Simulation summary

DFT-r2SCAN run on MoPt2-type Pt₂V (remark: metallic, and in good metals electrons carry most of the heat) finished: electronic contribution to the thermal conductivity (WF law, PBEsol, 300 K) = 55 W/m·K, Pugh ratio (K/G) = 2.02, longitudinal speed of sound = 4.87 km s⁻¹, transverse sound velocity = 2.66 km s⁻¹, Debye sound velocity vD = 2.97 km s⁻¹, Debye temperature (ΘD) = 362 K, minimum lattice thermal conductivity = 0.95 W/m·K
DFT-r2SCAN run on CoSn₂ [I4/mcm] (remark: metallic, and in good metals electrons carry most of the heat) finished: electronic part of the thermal conductivity at room temperature derived from the electrical resistivity via the W–F law = 59 W/m·K, Pugh ratio (K/G) = 1.58, longitudinal speed of sound = 4.62 km s⁻¹, transverse sound velocity = 2.70 km s⁻¹, Debye sound velocity vD = 3.00 km s⁻¹, Debye temperature (ΘD) = 340 K, minimum lattice thermal conductivity = 0.81 W/m·K